We ran PBEsol ΔSCF on HSE06 geometries on a Si atom (bonded to 3 O at 1.62 to 1.63 Å and 1 Si at 2.55 Å; 1.3 Å from the defect's centre; 5.3 Å into the amorphous SiO2 from the interface) at an O vacancy (charge 0; 5.5 Å into the amorphous SiO2 from the interface) in a stack of SiO2 on Si(110) (remark: atoms' shifts narrowly missed their lab check; one small model of the interface; the frozen core made Si's shifts 12% too large in test molecules) and found that its core-level Si 2p binding-energy shift (relative to the same atom without the defect) is -0.54 eV, its initial-state part of the Si 2p shift (relative to the same atom without the defect) is 0.04 eV and its final-state (screening) part of the Si 2p shift (relative to the same atom without the defect) is -0.58 eV.